Computed values

With HSE06, we obtain for Ti on Si's site with added H near the interface of nitrided SiO2 on the polar faces of 4H-SiC (3.1 Å into the 4H-SiC from interface 1, the Si face, (0001), of 4H-SiC against nitrided SiO2) (remark: one site in one model; its depth differs with its charge) a net magnetic moment (spin only) in charge state -1 of 0.00 μB.
With HSE06, we obtain for a Ga dangling bond (backed by two As and one O) with Ge in place of the Ga near the interface of Al2O3 on cation-terminated In0.5Ga0.5As(001) (0.3 Å into the In0.5Ga0.5As from interface 2, the lower cation-terminated (001) face of In0.5Ga0.5As against Al2O3) (remark: one site in one model; the defect moves or rebonds away from this site) a net magnetic moment (spin only) in charge state +2 of 0.00 μB, a shortest bond length of the Ge atom, to O, charge state +2 of 1.775 Å and a net atomic charge on the Ge atom from IAO population analysis, charge state +2 of 0.92 e.
With HSE06, we obtain for interstitial O near the interface of HfO2 on Si(001) (0.7 Å into the Si from interface 1, the upper (001) face of Si against HfO2, bonded to 2 Hf + 1 Si at charge 0, bonded to 3 Hf at charge -2) (remark: one site in one model; its depth differs with its charge) a net magnetic moment (spin only) in charge state -2 of 0.00 μB, a shortest bond length of the O atom, to Hf, charge state -2 of 2.096 Å and a net atomic charge on the O atom from IAO population analysis, charge state -2 of -0.81 e.
With HSE06, we obtain for an adatom of In on free-standing monolayer GaSe (remark: such sites, shapes and spins missed their lab check) a total magnetic moment (spin only) in charge state +1 of 0.0 μB, a minimum In–Se distance for defect charge +1 of 3.18 Å, a vertical distance of In above the outermost atomic plane, charge +1 of 2.31 Å, a Bader partial charge on the In atom, cell charge +1 of 0.73 e, a total magnetic moment (spin only) in charge state 0 of 1 μB and a minimum In–Se distance for defect charge 0 of 3.14 Å.
With HSE06-D3(BJ) on r2SCAN+rVV10 geometries, we obtain for one Ar atom on unsupported pristine monolayer WSe$_{2}$ in the 1H phase (at the transition state for passing through) (remark: bonds of the sheet break open; new bonds form within the sheet) a total magnetization of 2 μB and a calculated Γ-point energy gap E$_{g}$ in a supercell with 81 sheet atoms of 1.00 eV.
Calculations on the W_Hf substitutional defect near the interface of amorphous HfO$_{2}$ on 1L WSe$_{2}$ (3.4 Å into the amorphous HfO2 from interface 1, at a site bonded to 6 O) with HSE06+D3(BJ) (remark: one site in one model) yield a net magnetic moment (spin only) in charge state -1 of 1 μB, a shortest bond length of the W atom, to O, charge state -1 of 1.996 Å, a net atomic charge on the W atom from IAO population analysis, charge state -1 of 1.33 e and a largest atomic Hirshfeld spin population, on W, charge state -1 of 0.94 μB.
Calculations on one Br atom on unsupported pristine monolayer WS$_{2}$ in the 1H phase (where it lands) with RPBE-D3(0) on r2SCAN+rVV10 geometries yield a total magnetization of 1 μB.
Calculations on one H2 molecule on free-standing graphene with a trivacancy (dissociated and chemisorbed) with RPBE-D3(0) on r2SCAN+rVV10 geometries (remark: bonds of the sheet break open; one such state, which may not be the lowest) yield a total magnetization of 1.96 μB.
Calculations on carbon substituting for oxygen together with added hydrogen near the amorphous SiO$_{2}$/amorphous InGaZnO$_{4}$ interface (2.2 Å into the amorphous InGaZnO4 from interface 2) with HSE06 (remark: one site in one model) yield a net magnetic moment (spin only) in charge state +1 of 0.00 μB.
With HSE06, we obtain for an O interstitial defect near the Al$_{2}$O$_{3}$–GaN(0001) interface (2.2 Å into the GaN from interface 1, the Ga face, (0001), of GaN against Al2O3, bonded to 4 Ga at charge +2, bonded to 3 Ga at charge -2) (remark: one site in one model; the defect moves or rebonds away from this site; its depth differs with its charge) a net magnetic moment (spin only) in charge state +1 of 1 μB, a shortest bond length of the O atom, to Ga, charge state +1 of 2.012 Å, a net atomic charge on the O atom from IAO population analysis, charge state +1 of -0.69 e and a largest atomic Hirshfeld spin population, on N, charge state +1 of 0.72 μB.
Calculations on C on Ga's site with added H near the interface of Si3N4 on the polar faces of GaN (0.5 Å into the GaN from interface 1, the Ga face, (0001), of GaN against Si3N4) with HSE06 (remark: one site in one model) yield a net magnetic moment (spin only) in charge state 0 of 0.00 μB.
With HSE06, we obtain for interstitial oxygen near the interface between amorphous Al$_{2}$O$_{3}$ and bixbyite In$_{2}$O$_{3}$(001) (0.4 Å into the amorphous Al2O3 from interface 2, bonded to 2 Al + 1 In at charge +2, bonded to 4 Al at charge -2) (remark: one site in one model; the defect moves or rebonds away from this site) a net magnetic moment (spin only) in charge state +2 of 0.00 μB, a shortest bond length of the O atom, to Al, charge state +2 of 1.770 Å and a net atomic charge on the O atom from IAO population analysis, charge state +2 of -0.85 e.